Calculated properties

HSE predicts that an H interstitial defect near the Al<sub>2</sub>O<sub>3</sub>–In<sub>0.5</sub>Ga<sub>0.5</sub>As(110) interface (8.0 Å into the In0.5Ga0.5As from interface 2, the lower (110) face of In0.5Ga0.5As against Al2O3, bonded to 1 As at charge +1, bonded to 1 Ga at charge -1) (remark: one site in one model; this method missed its lab check) has an isotropic As-75 hyperfine coupling of the atom with the most spin (charge state 0) of 355.0 MHz.

HSE predicts that a Si dangling bond (backed by two C and one N) with As substituted for the Si, near the interface of nitrided SiO<sub>2</sub> on 4H-SiC(11-20) (d = 0.7 Å into 4H-SiC from interface 2) (remark: one site in one model; this method missed its lab check) has an isotropic As-75 hyperfine coupling of the atom with the most spin (charge state -1) of 48.6 MHz.